Calculated properties

According to DFT-PBEsol, MoW2Si6 (space group #21) (+1.2% biaxial strain in the (100) plane) has an energy difference ΔE with respect to the unstrained lattice of 6.137 meV per atom and an average in-plane stress (tensile positive) of 6.029 GPa.
According to rev-vdW-DF2, GeGa2Te4 (space group #166) (-1.5% uniaxial strain along [0001]) has a DOS near EF (about ±0.2 eV) of 0.442 states/eV per atom and an energy difference ΔE with respect to the unstrained lattice of 0.721 meV per atom.